{"formula": "amorphous HfO2 with 6.7 OH per nm²", "case": "reaction O-[C3H9Si]* + Hf(NO3)4 → O-Hf(NO3)3* + [C3H9Si]NO3 at a full inhibitor layer of (dimethylamino)trimethylsilane (bound by SiMe3(NMe2) + H* → SiC3H9* + C2H7N; 2.5 per nm²), 1.19 nm² cell, gas at 10 Pa", "xc": "transition-state theory on r2SCAN+rVV10", "remark": "not checked against measurements; one patch of a glass that a learned potential made; with estimated vibrations", "log10(r_net / s⁻¹) per site at 150 °C, competing reactions neglected": -19.2, "log10(r_net / s⁻¹) per site at 250 °C, competing reactions neglected": -16.2, "log10(r_net / s⁻¹) per site at 350 °C, competing reactions neglected": -14.2}